First-principles data

r2SCAN+rVV10 gives a single Zn adatom on clean NiSi(010) (Pnma setting with b as the shortest axis) (remark: probably depends on the cell's size; the thin slab distorts; the surface is metastable, as it has a lower form) a minimum adatom–Si distance at the TS of the lowest-barrier hop of 2.32 Å, a transition-state height above the clean surface's topmost atom, for the lowest-barrier hop of 1.39 Å, a Bader charge in the transition state (TS) of the easiest hop of 0.17 e and an adatom spin moment magnitude (Hirshfeld) at the lowest-barrier hopping saddle point of 0.00 Bohr magnetons.